First-principles data

With HLE17, we obtain for a neutral H vacancy (site 1 of 2) in NaAcFeH6 (P3m1) (27-atom cell) a calculated E_LUMO − E_HOMO of 0.415 eV.

With HISS, we obtain for a Ni dopant on an Al site (6-fold site) in Al2CaSiO6 (Cc) (site fraction 1/8) a calculated E_LUMO − E_HOMO of 3.184 eV, a net spin magnetisation per cell of 3 Bohr magnetons and a maximum spin magnetic moment on a single atom of 2.208 Bohr magnetons.

Calculations on a N dopant on a S site in MoSTe (Pnma) (site fraction 1/8) with HSE03 yield a calculated E_LUMO − E_HOMO of 0.000 eV.

With HSE, we obtain for As substituting for Se (site 3 of 3) in Mg3Zn5S5Se3 (Pm) (1 in 6) a calculated E_LUMO − E_HOMO of 0.000 eV.

With r2SCAN+rVV10, we obtain for SnGe10Si (P3m1) a calculated E_LUMO − E_HOMO of 0.000 eV.

Calculations on the neutral Ga vacancy (site 2 of 7) in Ga7P3AsSb3 (P1) (periodic cell with 42 atoms) with r2SCAN+D4 yield a calculated E_LUMO − E_HOMO of 0.000 eV.

With HSE, we obtain for the neutral Se vacancy (site 1 of 4) in SnCrRbSe4 (Pm) (periodic cell with 28 atoms) (remark: doubtful: the moment doesn't fit the electron count, so bands are partly filled on this k-mesh) a calculated E_LUMO − E_HOMO of 0.000 eV, a net spin magnetisation per cell of 10.5 Bohr magnetons and a maximum spin magnetic moment on a single atom of 3.263 Bohr magnetons.

Calculations on a Pb dopant on a Sn site in SnAg2BeSe4 (I-42m) (site fraction 1/4) with TM yield a calculated E_LUMO − E_HOMO of 0.000 eV.

With LDA, we obtain for a S dopant on a Se site in In2AgPSe2 (I-4m2) (site fraction 1/10) a calculated E_LUMO − E_HOMO of 0.029 eV.

With CAM-B3LYP, we obtain for the neutral Ca vacancy in double perovskite InOsCa2O6 (periodic cell with 40 atoms) (remark: not the ground state) a calculated E_LUMO − E_HOMO of 3.224 eV, a net spin magnetisation per cell of 10 Bohr magnetons and a maximum spin magnetic moment on a single atom of 1.661 Bohr magnetons.

Calculations on Al8PbTi23O4 (P4mm) with r²SCAN yield a calculated E_LUMO − E_HOMO of 0.000 eV.

Calculations on the neutral In vacancy (site 5 of 7) in AlIn7P4As4 (Pm) (periodic cell with 32 atoms) with HSE (remark: doubtful: a missing or small moment may come from starting with too little spin, or none) yield a calculated E_LUMO − E_HOMO of 0.000 eV.